DFT results

Task: estimate the PBEsol ΔSCF on r2SCAN+rVV10 geometries result for a C atom (bonded to 2 F and C, and to O of the surface) of intact adsorbed hexafluorobutadiene on OH-terminated m-ZrO2(-111) (4.5 bridging OH nm⁻²) (areal coverage of 0.75 per square nanometer) (remark: not checked against measurements).
Answer: C 1s XPS chemical shift referenced to the C atom bonded to C and 2 F in the free C4F6 molecule -0.62 eV

Q: What does rev-vdW-DF2 give for Al(CH3CH(CH2)CH3)2* + CuI* → Al(CH3CH(CH2)CH3)2I* + Cu* on the Al/Cu-terminated (101) surface of θ-CuAl2 (remark: this method puts whole depositions too far uphill)?
A: The reaction energy relative to isolated adsorbed species, without coadsorbate interactions is 0.21 eV.

Task: estimate the HSE06 result for Hf on Al's site in Al4Sb3As (P-43m) (an ordered alloy) (remark: a further charge may be stable; this method missed its lab check).
Answer: maximum stable charge state 1 e and lowest stable charge state 0.00 e

Q: What does r2SCAN ΔSCF on r2SCAN+rVV10 geometries give for an N atom (in NH2; bonded to 2 H, and to 3 Ta of the surface) of the adsorbed product of the step NH3 → NH2* + H* (NH3 dissociates at a bond to H) on clean Ta(110) surface (areal coverage of 0.81 per square nanometer) (remark: the product may have lower forms)?
A: The N 1s core-level binding energy relative to EF (calibrated against one experimental peak) is 398.56 eV.

Q: What does PBEsol give for the band of the C-H stretch of CH bonded to two C and Ir (the lower in wavenumber of 2 such; one mode per cell) at the reacting site before the step C5H5* + H* → CpH (earlier: CpH dissociates at a bond to H) on clean Ir(111) surface (cell area 1.0 nm²)?
A: The mean internuclear distance r of the bonds taking part in the stretch is 1.099 Å.

Q: What does HSE06 + one-dimensional multiphonon theory give for a complex of a substitutional S impurity at the O site and a H interstitial (S_O–H_i) in quartz (silicon(IV) oxide) (P3_221, #154) (total spin moment of 0 μB in the +1 charge state and 1 μB in the 0 charge state, with a metastable structure in the 0 charge state) (remark: one charge is never the lowest (negative U); one vibration describes it poorly; from an extrapolated curve; such values missed their lab check badly, and real capture can be far faster)?
A: The electron capture cross section by direct multiphonon emission at 300 K for the defect in charge state +1 is 3.4e-14 cm², the electron capture cross section by direct multiphonon emission at 150 K for the defect in charge state +1 is 6.9e-14 cm², the electron capture cross section by direct multiphonon emission at 450 K for the defect in charge state +1 is 2.2e-14 cm², the nonradiative electron capture coefficient at 300 K, direct multiphonon emission, for a center initially in charge state +1 is 5.7e-07 cm³/s and the activation energy of the electron capture cross-section near 300 K, charge state +1 is -0.03 eV.

Q: What does r²SCAN give for an O atom (bonded to 1 Ga and 3 Zn; 2.94 Å from the defect) at an O vacancy (charge +2; the missing O was bonded to 1 Ga and 3 Zn; nearest metals Zn at 2.2 Å, Zn at 2.4 Å, Zn at 2.8 Å, Ga at 2.9 Å and Ga at 3.1 Å) in Ga-Zn-O in the amorphous phase (Ga:Zn at. ratio 1:5) (remark: not checked against measurements; a learned potential made the glass; includes a lasting rearrangement of the glass; without the cell's charged background, about 0.2 eV higher per unit of positive charge; with the core hole its sign may differ)?
A: The O 1s binding energy shift in the initial-state approximation, relative to the O mean in the pristine film is 0.66 eV and the initial-state contribution to the O 1s binding energy shift, referenced to the same atom with no defect present is 0.41 eV.

Q: What does PBEsol on r2SCAN geometries give for vacancy-assisted Ge migration in vanadium aluminium carbide (V2AlC) (P6_3/mmc, #194) (Al-site substitutional–vacancy pair, vacancy also on the Al site) (remark: the same calculation in r2SCAN missed its lab check; diffusion in real samples may be far faster)?
A: The activation energy for diffusion including the vacancy formation energy relative to bulk aluminum is 3.55 eV.

Task: estimate the HSE06 result for a substitutional W impurity at the Hf site (W_Hf) in o-hafnium dioxide (Pca2_1, #29) (charge -2, spin 1, about C1 symmetry, nucleus: O with 3 Hf at 2.02 to 2.76 Å and 1 W at 2.09 Å, 2.09 Å from the atom with the most spin) (remark: this charge is never the stable one; the electron may be partly the host's own).
Answer: PAW-sphere p spin population of the atom 0.013 electrons

Task: estimate the r2SCAN on HSE06 geometries result for Mg on Ga's site next to O on P's site in zinc-blende GaP (F-43m) (charge -1, spin 1/2, about Cs symmetry, nucleus: P with 4 Ga at 2.35 to 2.37 Å, 2.36 Å from the atom with the most spin, mean of 2 alike).
Answer: integrated spin magnetization in the atom's Voronoi volume 0.066 electrons

Q: What does r2SCAN on HSE06 geometries give for a complex of a substitutional Li impurity at the Ga site and a substitutional P impurity at the N site (Li_Ga–P_N) in α-gallium mononitride (charge -1, spin 1/2, about C3v symmetry, nucleus: N with 4 Ga at 1.95 to 1.96 Å, 3.4 Å from the atom with the most spin, mean of 3 alike) (remark: in a test radical the isotropic part was over 25% off the all-electron value)?
A: The a_iso(¹⁴N) is 5.49 MHz and the axial part b of the ¹⁴N hyperfine interaction (A∥ = a_iso + 2b) is 1.85 MHz.

Task: estimate the r²SCAN result for an O atom (bonded to 2 In and 2 Zn; 3.09 Å from the defect) at interstitial H (charge -1; as a hydroxyl; nearest metals In at 2.3 Å, Zn at 2.5 Å, In at 2.5 Å, In at 2.7 Å and Zn at 3.0 Å) in amorphous In-Ga-Zn-O (In:Ga:Zn = 5:1:3) (remark: not checked against measurements; a learned potential made the glass; metals trap two of the electrons, and in HSE06 such forms are almost never as stable as charge +1; includes a lasting rearrangement of the glass; without the cell's charged background, about 0.2 eV higher per unit of positive charge; with the core hole its sign may differ).
Answer: O 1s binding energy shift in the initial-state approximation, relative to the O mean in the pristine film 0.14 eV and initial-state contribution to the O 1s binding energy shift, referenced to the same atom with no defect present -0.10 eV